Computed values

formula & space group & method & result \\
\hline
ScTaRh2 & P4/mmm & r²SCAN & Sc 3d projected DOS at the Fermi level (states/eV per Sc atom) 0.36; Ta 5d projected DOS at the Fermi level (states/eV per Ta atom) 1.47; Rh 4d projected DOS at the Fermi level (states/eV per Rh atom) 0.51 \\
orthorhombic scandium platinum germanide (ScPt2Ge) & Cmcm, no. 63 & r²SCAN & Sc 3d projected DOS at the Fermi level (states/eV per Sc atom) 0.31; Pt 5d projected DOS at the Fermi level (states/eV per Pt atom) 0.18; Ge 4s projected DOS at the Fermi level (states/eV per Ge atom) 0.025; Ge 4p projected DOS at the Fermi level (states/eV per Ge atom) 0.29 \\
orthorhombic Rb-Pb-Bi compound RbPbBi & Imm2, no. 44 & r2SCAN+rVV10 & Pb 6s projected DOS at the Fermi level (states/eV per Pb atom) 0.025; Pb 6p projected DOS at the Fermi level (states/eV per Pb atom) 0.24; Bi 6s projected DOS at the Fermi level (states/eV per Bi atom) 0.016; Bi 6p projected DOS at the Fermi level (states/eV per Bi atom) 0.24 \\
cubic niobium aluminum nitride (Nb3Al2N) & P4_132, no. 213 & r²SCAN & Nb 4d projected DOS at the Fermi level (states/eV per Nb atom) 0.53; Al 3p projected DOS at the Fermi level (states/eV per Al atom) 0.091; N 2p projected DOS at the Fermi level (states/eV per N atom) 0.058 \\
Hf6CrRu5 & Immm & r²SCAN & Hf 5d projected DOS at the Fermi level (states/eV per Hf atom) 0.29; Cr 3d projected DOS at the Fermi level (states/eV per Cr atom) 1.45; Ru 4d projected DOS at the Fermi level (states/eV per Ru atom) 0.17 \\
tetragonal Mg-Rh-Pt compound Mg4RhPt3 & P4/mmm, no. 123 & r²SCAN & Rh 4d projected DOS at the Fermi level (states/eV per Rh atom) 0.32; Pt 5d projected DOS at the Fermi level (states/eV per Pt atom) 0.25 \\
monoclinic Y6As5Se & C2/m, no. 12 & r²SCAN & Y 4d projected DOS at the Fermi level (states/eV per Y atom) 0.27; As 4s projected DOS at the Fermi level (states/eV per As atom) 0.001; As 4p projected DOS at the Fermi level (states/eV per As atom) 0.052; Se 4p projected DOS at the Fermi level (states/eV per Se atom) 0.037 \\
tetragonal V-In-Sn compound VInSn4 & P4/mcc, no. 124 & r²SCAN & V 3d projected DOS at the Fermi level (states/eV per V atom) 0.75; In 5s projected DOS at the Fermi level (states/eV per In atom) 0.11; In 5p projected DOS at the Fermi level (states/eV per In atom) 0.14; Sn 5s projected DOS at the Fermi level (states/eV per Sn atom) 0.069; Sn 5p projected DOS at the Fermi level (states/eV per Sn atom) 0.30 \\
Ag4ZnAl2 & R-3m & r²SCAN & Ag 4d projected DOS at the Fermi level (states/eV per Ag atom) 0.055; Zn 3d projected DOS at the Fermi level (states/eV per Zn atom) 0.009; Al 3p projected DOS at the Fermi level (states/eV per Al atom) 0.47 \\
trigonal ordered ScMg0.5Zn1.5 & P-3m1, no. 164 & r²SCAN & Sc 3d projected DOS at the Fermi level (states/eV per Sc atom) 1.11; Zn 3d projected DOS at the Fermi level (states/eV per Zn atom) 0.013 \\
rhombohedral ScZrSeS & R3m, no. 160 & r²SCAN & Sc 3d projected DOS at the Fermi level (states/eV per Sc atom) 1.56; Zr 4d projected DOS at the Fermi level (states/eV per Zr atom) 1.10; Se 4p projected DOS at the Fermi level (states/eV per Se atom) 0.077; S 3p projected DOS at the Fermi level (states/eV per S atom) 0.13 \\
monoclinic Rh-Ir-Pt compound Rh3Ir2Pt4 & C2/m, no. 12 & r²SCAN & Rh 4d projected DOS at the Fermi level (states/eV per Rh atom) 1.69; Ir 5d projected DOS at the Fermi level (states/eV per Ir atom) 1.66; Pt 5d projected DOS at the Fermi level (states/eV per Pt atom) 1.07 \\